{"formula": "dissociation of adsorbed BN into adsorbed B and N on Al/Sc-terminated Al3Sc(111)", "xc": "harmonic transition-state theory on r2SCAN+rVV10//rev-vdW-DF2", "remark": "the same calculation in rev-vdW-DF2 missed its lab check on barriers; the surface itself rearranges; an adsorbed atom has sunk below the surface", "common logarithm of the rate constant of the back reaction in s⁻¹ per site, at 300 °C and unit coverages": 6.2}
{"formula": "the aqueous equilibrium [TaO(OH)4(H2O)]⁻ + H2O2 ⇌ [Ta(O2)(OH)4(H2O)]⁻ + H2O", "case": "ligand, in any protonation state: peroxide", "xc": "PBE0-D3(BJ)/SMD//B3LYP-D4 with 12 explicit outer waters", "remark": "not checked against measurements, and ωB97M-V/SMD's mean absolute error on binding constants is 1.8 log units", "log_10 K (25 °C)": 6.7}
{"formula": "bare α-Al2O3(0001)", "case": "N atom (bonded to 2 C and Si, and to Al of the surface; one of 2 alike) of intact adsorbed SiH(NMe2)3, coverage 0.73 per nm²", "xc": "r2SCAN ΔSCF on r2SCAN+rVV10 geometries", "remark": "not checked against measurements", "N 1s BE shift relative to N coordinated to 2 C and one Si in tris(dimethylamino)silane (TDMAS) vapor [eV]": 1.66, "N 1s core-level shift in the initial-state approximation, referenced to N bonded to 2 C and Si in gaseous HSi(NMe2)3 [eV]": 2.73, "final-state (screening) part of the N 1s shift (relative to N bonded to 2 C and Si in gaseous SiH(NMe2)3) [eV]": -1.07}
{"formula": "alpha-quartz SiO2", "case": "S substitutional on O neighboring an O self-interstitial, charge 0, C1 symmetry, local vibrational mode: the only one, mainly a stretch of Si-O, in a phonon gap", "xc": "r2SCAN", "KE(defect O)/KE(mode)": 0.61, "kinetic energy fraction of the mode localized on a Si neighbor at 1.63 Å from the defect O": 0.27, "mode kinetic energy fraction on S at 1.69 Å from the defect's O": 0.03, "inclination to the c axis of the motion of the oxygen atom in the defect [degrees]": 70}
{"formula": "transition state of the gas-phase ligand exchange TaBr5 + SiH3N(CH3)2 → Ta(N(CH3)2)Br4 + SiH3Br", "case": "via the spin-singlet route", "xc": "ωB97X-D3(BJ)", "length of the developing silicon–bromine bond [Å]": 2.36, "Mayer bond index for the forming Si-Br bond": 0.80}
{"formula": "reaction Ir(MeCp)(chd)(g) + 9/4 (CH3)3CNH2(g) → Ir(s) + 75/8 C2H4(g) + 9/4 HCN(g)", "case": "chd: 1,3-cyclohexadiene", "xc": "RPBE//rev-vdW-DF2", "remark": "this method missed its lab check, putting depositions too far uphill", "ΔEel for the reaction [eV]": 7.44, "thermodynamic driving force as ΔG of reaction at 200 °C, each gas at 1 bar [eV]": -0.17, "thermodynamic driving force as ΔG of reaction at 300 °C, each gas at 1 bar [eV]": -1.57, "thermodynamic driving force as ΔG of reaction at 400 °C, each gas at 1 bar [eV]": -2.96}
{"formula": "amorphous MoO3 with 4.1 OH per nm² (a model of molybdenum's native oxide)", "case": "full inhibitor layer of 3-hexyne (bound by hexyne + H* → C6H11*), 1.46 nm² cell, 2.7 molecules per nm²", "xc": "r2SCAN+rVV10", "remark": "one patch of a glass that a learned potential made", "slab E_HOMO (vacuum level = 0) [eV]": -5.37, "E_CBM − E_vac of the slab [eV]": -4.30}
{"formula": "gaseous GeH3(NH2)⁺", "case": "doublet, cation of: aminogermane", "xc": "ωB97X-D3(BJ)", "Hirshfeld Nα − Nβ for the amido ligand": 0.91}
{"formula": "free pair of neutral beryllium and lutetium atoms", "case": "energies in the center-of-mass system, classical scattering by the repulsive branch of the lowest state identified", "xc": "scalar-relativistic LDA", "remark": "not checked against measurements", "momentum-transport cross section for collisions at 100 eV [Å²]": 2.34, "momentum-transport cross section for collisions at 300 eV [Å²]": 1.30, "momentum-transport cross section for collisions at 1000 eV [Å²]": 0.603, "momentum-transport cross section for collisions at 3000 eV [Å²]": 0.266}
{"formula": "wurtzite AlN with 4.17% B and 4.17% Gd on the cation sublattice", "case": "relaxed lattice parameters and positions (zero stress), one Al44B2Gd2N48 SQS, no configurational averaging", "xc": "PBEsol", "longitudinal sound velocity v33^D [km/s]": 10.09}
{"formula": "Ge(SiH3)3-H + H2O2 reaction (aqueous Ge-H oxidation, cluster model of SiGe)", "case": "concerted oxidation with 3 additional explicit waters, etchant concentration 1 mol L⁻¹", "xc": "ωB97M-V/C-PCM//B3LYP-D4", "remark": "this method missed its lab check", "Gibbs free energy of the reactant complex relative to the separated reactants at 25 °C [kJ mol⁻¹]": 39.0, "G(product complex) − G(separated reactants) at 25 °C [kJ mol⁻¹]": -322.0}
{"formula": "SiBrI2 surface species on an WSi2(112) slab (tetragonal, Si-terminated)", "xc": "rev-vdW-DF2", "shortest Si–W bond length between adsorbate and surface [Å]": 2.49, "shortest bond from adsorbate Si to surface Si [Å]": 2.79, "shortest I–Si bond length between adsorbate and surface [Å]": 2.76, "intra-adsorbate Br–Si bond length [Å]": 2.28, "d_max(Si-I) within the adsorbate [Å]": 2.71}
{"formula": "second activated complex formed as H3PO4 splits the gallium–arsenic bond of GaCl2(H2O)-AsH2 (a cluster mimicking GaAs) in aqueous solution", "case": "3 further explicit waters, etchant at 1 mol/L, a path on which the metal first binds the new group; at this point: 2 H transfers", "xc": "B3LYP-D4/C-PCM", "r(Ga–As_leaving) [Å]": 2.432, "imaginary frequency (absolute value) [cm⁻¹]": 977}
{"formula": "aqueous etching reaction in which HF acts with H3PO4 to split the Si–N bond of Si(NH2)2F-NHSiH3 (a model cluster for Si3N4)", "case": "3 extra explicit H2O, [preassociated etchant] = 1 M, associative mechanism", "xc": "LC-ωPBE-D3(BJ)/SMD//B3LYP-D4", "remark": "this method missed its lab check", "Gibbs free energy of the reactant complex relative to the separated reactants at 25 °C [kJ mol⁻¹]": -2.2, "ΔG_TS1 relative to the sum of the isolated reactants (Si–F bond making, T = 25 °C) [kJ mol⁻¹]": 13.2, "ΔG of the first intermediate (adduct) vs. separated reactants at 25 °C [kJ mol⁻¹]": -58.4, "ΔG of the second intermediate vs. separated reactants (adduct, 25 °C) [kJ mol⁻¹]": -73.8, "ΔG(TS3, Si–O formation) vs. separated reactants at 25 °C [kJ mol⁻¹]": -48.6, "Gibbs free energy of the third intermediate (adduct) relative to the separated reactants at 25 °C [kJ mol⁻¹]": -89.9}
{"formula": "H atom transfer from adsorbed CH3OH to the Al-terminated RuAl(100) surface, leaving CH3O*", "xc": "harmonic transition-state theory on optB88-vdW//rev-vdW-DF2", "remark": "the same calculation in rev-vdW-DF2 missed its lab check on barriers", "log10 kf(200 °C) in s⁻¹": 10.6, "log10 kf(300 °C) in s⁻¹": 11.0, "log10 kf(400 °C) in s⁻¹": 11.2, "common logarithm of the rate constant of the back reaction in s⁻¹ per site, at 300 °C and unit coverages": 0.8, "log10 of the reactive sticking probability at 300 °C": 0.0}
{"formula": "wurtzite AlN with 8.33% Mg and 8.33% Zr on the cation sublattice", "case": "(0001) film, -3% epitaxial strain, one Al40Mg4Zr4N48 SQS supercell", "xc": "r2SCAN", "remark": "the same calculation in r2SCAN+rVV10 missed its lab check", "kt² [%]": 4.2}